First-principles data

a bilayer of PtSSe (S-Pt-Se from the bottom) on HfS2 midway between AbC AcB and AbC BaC stacking, sites lettered from the bottom, anions in capitals, strained to a common lattice by HSE06-D3(BJ) on r2SCAN+rVV10 geometries (remark: not checked against measurements) => electrostatic potential jump from the vacuum below to the vacuum above 696.9 mV
amorphous mixed oxide of indium, gallium and zinc in the atomic proportions 2:1:2, O atom (bonded to 2 In, 1 Ga and 1 Zn; 3.07 Å from the defect) at interstitial H (charge -1; as a hydroxyl; nearest metals In at 2.7 Å, Zn at 2.7 Å, Zn at 2.7 Å, Ga at 2.9 Å and Zn at 3.0 Å) by LAK on r2SCAN geometries (remark: such values missed their lab check; a learned potential made the glass; metals trap two of the electrons, and in HSE06 such forms are almost never as stable as charge +1; includes a lasting rearrangement of the glass; the sign means little, as η is near 1) => ¹⁷O C_Q -3.15 MHz
α-cristobalite SiO2(101) with 4.9 single silanols per nm², Al atom (bonded to 3 N, and to O of the surface) of intact adsorbed Al(NEt2)3, coverage 0.61 per nm² by HSE06 ΔSCF on r2SCAN+rVV10 geometries (remark: its lab check passed, but had no case like this; its calibration, in a metal, may not carry over; at best metastable, as a reacted form is lower) => Al 2p3/2 binding energy (referenced to the vacuum level of the adsorbate-free surface, calibrated to one measured line) 79.03 eV
zincblende ZnS, interstitial H next to the S vacancy (Hᵢ–V_S), charge -1, C2v symmetry, local vibrational mode: the 3rd highest of 3, a bend or wag of H across its bonds to Zn and Zn by DFT (r2SCAN) (remark: the cell may be too small) => KE(defect H)/KE(mode) 0.95, tilt of the defect H atom's oscillation direction away from ⟨110⟩ 1 deg
Ge(100)-(2×1):H with one H per dimer atom, etch step (*Ge)2GeF2 + HF(g) + HF(g) → (*Ge)GeF3 + *GeH + HF(g) (HF breaking the Ge-Ge back bond, with a second HF as the proton's relay; once the site has reacted with 1 HF), 1.28 nm² surface cell by transition-state theory on HSE06-D3(BJ)//r2SCAN+rVV10 (remark: r2SCAN+rVV10 missed its lab check on barriers; a lower path may exist) => log10 of the rate constant in s⁻¹ for passage from the adsorbed state through the TS at 25 °C -24.7, log10 of the rate constant in s⁻¹ for passage from the adsorbed state through the TS at 250 °C -8.6, log10 of the rate constant in s⁻¹ for passage from the adsorbed state through the TS at 600 °C 0.1
V_O–N complex near the a-SiO₂/a-InGaZnO₄ interface, d_int = 2.2 Å (in a-InGaZnO₄, from interface #1) by TASK (remark: one site in one model; a metastable level in HSE06; the passivant doesn't stay bonded at the defect; the defect moves or rebonds away from this site; a nearby site is lower; a lower state of another sort isn't counted; includes a wider rearrangement of the stack; an unsure charge correction; the same calculation in HSE06 missed its lab check) => Et − Ev (+5/+4), a-InGaZnO₄ 1.23 eV
Ta₂C (#164), Re-on-Ta substitution (ReTa) by DFT (r2SCAN) (remark: not checked against measurements) => heat of solution of rhenium (references: bulk Re and bulk Ta) 1.40 eV
intermediate in the aqueous cleavage of the Si-O bond of Si(OH)3-OAs(OH)2 (a cluster model of arsenic-doped oxide) by H2PO4⁻, 3 further explicit waters, etchant at 1 mol/L, associative path; at this point: adduct by B3LYP-D4/C-PCM => d(Si–O) for the bond to the leaving group 1.771 angstrom
In-Zn-O in the amorphous phase (In:Zn at. ratio 5:1), O atom (bonded to 3 In and 1 Zn; 3.47 Å from the defect) at an O vacancy (charge 0; the missing O was bonded to 2 In and 1 Zn; nearest metals Zn at 1.7 Å, In at 2.1 Å, In at 2.5 Å, Zn at 2.7 Å and In at 3.0 Å) by DFT (r2SCAN) (remark: not checked against measurements; a learned potential made the glass; it may ionize in a larger cell; with the core hole its sign may differ) => O 1s BE shift (initial state only) vs. mean O BE of the defect-free film 0.36 eV, initial-state O 1s core-level binding energy shift relative to the same atom in the defect-free structure 0.05 eV
rutile GeO₂, Sc-on-Ge substitution (ScGe), most stable geometry for each charge state by HSEsol (remark: not checked against measurements) => relaxation volume in charge state -1 with the Fermi level at the valence band maximum 8.7 Å³, relaxation volume of the defect with charge -1, electron chemical potential at the CBM 0.4 Å³, linear strain dependence of the formation energy under in-plane biaxial tension on (001), defect charge -1, Fermi level pinned at the valence band edge -157 meV/%, first derivative of the defect formation energy with respect to tensile strain, [100] uniaxial stress, q = -1, Fermi level pinned at the top of the valence band -41 meV/%
ZrO₂(1̄11) (monoclinic, hydroxylated, bridging OH at 4.5 nm⁻²), C atom (bonded to 3 H and N; one of 3 alike) of intact adsorbed NMe3, at a coverage of 0.75/nm² by r2SCAN+rVV10 => length of the shortest carbon–hydrogen bond 1.09 angstrom, largest bonded C–H distance 1.10 angstrom, carbon–nitrogen bond length 1.47 angstrom, height relative to the topmost heavy atom of the surface before adsorption 1.6 angstrom
Ta_Si substitutional defect at the Σ5 (310)[001] symmetric tilt GB in CoSi₂ (fluorite), solute swapped for a Si atom 0.2 Å from the plane of the boundary, one per 0.89 nm² of boundary area by DFT (r2SCAN) (remark: not checked against measurements) => segregation energy from substitutional solution in the CoSi₂ bulk (negative when the solute is bound) -0.92 eV
amorphous In-Ga-Zn oxide (In:Ga:Zn = 2:3:1), Zn atom (bonded to 4 O at 1.89 to 2.30 Å), defect-free, quenched sample 5 by LAK on r2SCAN geometries (remark: such values missed their lab check; a learned potential made the glass) => ⁶⁷Zn quadrupolar coupling constant C_Q 32.8 MHz
gas-phase proton-transfer reaction Ga(CH₃O)₂(CH₃) + CH₃OH → Ga(CH₃O)₃ + CH₄ by transition-state theory with Eckart tunneling on r2SCAN-D4//ωB97X-D3(BJ) (remark: the same calculation in ωB97M-V missed its lab check on rates) => log10 of the high-pressure-limit rate constant (cm³ molecule⁻¹ s⁻¹) at 100 °C -21.0, log10 of the high-pressure-limit rate constant (cm³ molecule⁻¹ s⁻¹) at 200 °C -19.8, log10 of the high-pressure-limit rate constant (cm³ molecule⁻¹ s⁻¹) at 300 °C -18.9, log10 of the high-pressure-limit rate constant (cm³ molecule⁻¹ s⁻¹) at 400 °C -18.2
bilayer of HfSSe (S-Hf-Se from the bottom) on SnS₂ in AbC BaC stacking, stacking order: bottom → top, anions: uppercase, in-plane lattices: strained to match by DFT (LDA) (remark: not checked against measurements) => VBM energy with the top-side vacuum level set to zero -5.842 eV, energy of the conduction band bottom with the top-side vacuum level set to zero -5.452 eV
rutile TiO₂, Ga-on-Ti substitution next to a Ga-on-Ti substitution (GaTi–GaTi), charge -1, spin 1/2, about C2 symmetry, nucleus: Ga with 6 O at 1.93 to 2.04 Å, part of the defect, 2.04 Å from the atom with the most spin, mean of 2 alike by PBEsol on HSE06 geometries (remark: this charge is never the stable one) => ⁶⁹Ga nuclear quadrupole coupling eQV_zz/h -9.95 MHz, site spin magnetisation (Voronoi-cell integration) -0.005 electrons
second intermediate in the aqueous cleavage of the Ge-O bond of Ge(OH)3-OSiH3 (a cluster model of SiGe's oxide) by water, 4 further explicit waters, in pure water, associative path; at this point: adduct by B3LYP-D4/C-PCM => d(Ge–O) for the bond to the leaving group 1.893 angstrom
BN (F-43m), Mg on B's site next to a vacancy of N, charge +1, spin 1/2, about C3v symmetry, nucleus: N with 4 B at 1.48 to 1.61 Å, 1.48 Å from the atom with the most spin, mean of 3 alike by hybrid DFT (HSE06) => ¹⁴N isotropic hyperfine coupling constant 0.27 MHz, nitrogen-14 anisotropic hyperfine parameter (A∥ − a)/2 1.39 MHz, ¹⁴N NQCC -0.50 MHz, EFG asymmetry (Vxx − Vyy)/Vzz 0.62, site spin magnetisation (Voronoi-cell integration) 0.020 electrons, p contribution to the site's PAW-sphere spin magnetisation 0.011 electrons
a-Ga₂O₃, O atom (bonded to 3 Ga; 2.76 Å from the defect) at an O vacancy holding two H (charge 0; as two H on metals; the missing O was bonded to 3 Ga; nearest metals Ga at 1.9 Å, Ga at 2.2 Å, Ga at 2.6 Å, Ga at 2.7 Å and Ga at 2.9 Å) by HSE06 on r2SCAN geometries (remark: such values missed their lab check; a learned potential made the glass) => ¹⁷O C_Q 5.59 MHz
a perfect crystal of fluorite NiSi2, pulled normal to (113) at 0 K with the lateral lattice held and no shear, in its smallest cell, which allows no slip, tension positive by RPBE => normal component of stress at 30% extension 19.2 GPa, normal component of stress at 33% extension 17.7 GPa
In-Ga-O in the amorphous phase (In:Ga at. ratio 1:1), O atom (bonded to 3 In and 1 Ga at 2.01 to 2.29 Å), quenched, defect-free, sample ID 8 by r2SCAN with semicore states (remark: such values missed their lab check; a learned potential made the glass) => ¹⁷O C_Q -2.73 MHz
surface reaction CH₃CH₂I_ads → C₂H₅_ads + I_ads on Rh(111) with 3.0 × 10¹⁴ cm⁻² of preadsorbed PF₃, surface cell area 1.01 nm² by harmonic transition-state theory on rev-vdW-DF2 (remark: this method missed its lab check on clean surfaces' barriers) => log10 of the forward rate constant in s⁻¹ at 200 °C 7.0, log10 of the forward rate constant in s⁻¹ at 300 °C 8.0, log10 of the forward rate constant in s⁻¹ at 400 °C 8.7, log10 of the reverse rate constant in s⁻¹ at 300 °C, per site at unit coverages -2.8
CuAl2 (I4/mcm), Ir migration by the vacancy mechanism, starting from Ir on Al's site and a vacancy of Al, whose lowest pair has Ir moved to Cu's site by DFT (r2SCAN) (remark: not checked against measurements; a lower, disordered structure isn't counted; activation energies built on it missed their lab check) => Em (3D) 1.17 eV, highest saddle-point energy for solute jumps, relative to the most stable solute–vacancy pair 1.17 eV
HfZrO₄ (#4), Sr-on-Hf substitution (SrHf), atomically ordered alloy by r2SCAN with HSE06 band edges (remark: a further charge may be stable) => most positive thermodynamically stable charge state 0.00 e, lower limit of the stable charge states -2 e
intermediate in the aqueous cleavage of the Si-Si bond of SiH2F-SiH3 (a cluster model of silicon) by HF with H3O⁺, 3 further explicit waters, etchant at 1 mol/L, its parts already together, associative path; at this point: adduct by ωB97M-V/SMD//B3LYP-D4 => Si-Si Wiberg bond order (bond to the leaving group) 0.96, partial charge on the central Si from IAO population analysis 0.92 e, IAO partial charge of the leaving silicon atom 0.33 e
gas-phase ion-pair formation e⁻ + CoCp(thf) → CoCp⁻ + THF⁺ + e⁻, thf: tetrahydrofuran by ωB97M-V//ωB97X-D3(BJ) (remark: not checked against measurements; a structure keeps a stray imaginary mode) => thermodynamic threshold (T = 0 K) 9.62 eV
alpha-Al₂O₃, Mg-on-Al substitution next to a La-on-Al substitution (MgAl–LaAl), most stable geometry for each charge state by DFT (r2SCAN) (remark: not checked against measurements) => relaxation volume in charge state 0 21.3 Å³
Ir(111)-(2×2) with 0.25 ML of O in fcc sites, N atom (bonded to O and Co, and to Ir of the surface) of intact adsorbed Co(CO)3(NO), at a coverage of 0.98/nm² by r2SCAN ΔSCF on r2SCAN+rVV10 geometries (remark: not checked against measurements; partly dissociated, with a bond stretched by over 18%; at best metastable, as a reacted form is lower) => N 1s CLS with the bare substrate's work function added, vs. gaseous Co(CO)₃(NO) (N site bonded to O and Co) -2.95 eV, initial-state part of the N 1s shift (relative to N bonded to O and Co in gaseous Co(CO)3(NO), after adding the adsorbate-free surface's work function) 0.30 eV, final-state (screening) part of the N 1s shift (relative to N bonded to O and Co in gaseous Co(CO)3(NO), after adding the adsorbate-free surface's work function) -3.25 eV
In-Ga-O in the amorphous phase (In:Ga at. ratio 1:5), O atom (bonded to 3 Ga; 2.71 Å from the defect) at interstitial H (charge +1; as a hydroxyl; nearest metals Ga at 2.3 Å, Ga at 2.5 Å, Ga at 2.6 Å, Ga at 3.0 Å and Ga at 3.2 Å) by HSE06 on r2SCAN geometries (remark: such values missed their lab check; a learned potential made the glass) => ¹⁷O C_Q 6.07 MHz
SiH3Cl adsorbed on Si-terminated TaSi2(10-12) precovered with 3.9 N(CH3)2 per nm², 1.53 nm² cell by RPBE//rev-vdW-DF2 (remark: the same calculation in rev-vdW-DF2 missed its lab check on clean surfaces; a pose with a barely broken bond is lower; an adsorbed state may be short-lived; it may split as it lands; it binds differently on the clean surface) => adsorption energy penalty vs. the clean surface (positive = weaker binding) 0.41 eV
bare m-HfO₂(001) surface, O atom (bonded to C, and to 2 Hf of the surface) of intact adsorbed CoCp(CO)2, at a coverage of 0.95/nm² by r2SCAN ΔSCF on r2SCAN+rVV10 geometries (remark: its lab check passed, but had no case like this; the surface is metastable, as it has a lower form; a bond of the surface opens) => initial-state part of BE(O 1s) − BE(substrate O 1s) 1.14 eV
transition state of the gas-phase protolysis MoHCp(CO)3 + HI → MoHI(CO)3 + CpH, singlet reaction channel by ωB97X-D3(BJ) => H-C distance (forming bond) 1.20 angstrom, Mayer's bond order for the nascent hydrogen-carbon bond 0.66